Calculated properties

Formula & Symmetry & Case & Method & Remark & Result \\
\hline
C6H4INO & P21 & - & DFT-LDA & doubtful & harmonic average of the effective mass of holes over crystal directions 3.788 m_0 \\
V2MoO8 & Cmm2 & +2% biaxial strain in the (010) plane & r2SCAN meta-GGA & - & harmonic average of the effective mass of holes over crystal directions 2.072 m_0; ΔE vs. the undeformed cell 5.177 meV per atom; half-trace of the in-plane stress tensor (compression negative) 3.325 GPa \\